Simulation summary

* TaTi in Pmma, No. 51, 2 + 2 superlattice: r²SCAN mean nearest-neighbour (NN) distance of tantalum for a coordination number of 11 2.955 Å